DFT results

Formula; Case; Functional; Remark; Net s spin on the atom (in its PAW sphere) [electrons]; Net p spin on the atom (in its PAW sphere) [electrons]
low-density a-InGaZnO4 model with ρ = 5.53 g·cm⁻³; "O atom (neighbours Ga at 1.94 Å (which has 4 O), Ga at 1.98 Å (4 O), Zn at 2.03 Å (4 O), In at 2.32 Å (4 O); 3.52 Å from the defect) at an O vacancy holding one H (charge 0; as H on metal; the missing O was bonded to 1 In and 2 Ga; nearest metals Ga at 1.7 Å, In at 2.3 Å, Ga at 2.5 Å, Ga at 3.5 Å and Zn at 3.6 Å)"; HSE06 on r2SCAN geometries; "a learned potential made the glass; it may ionize in a larger cell; this form is never the stable one in HSE06"; 0.013; 0.058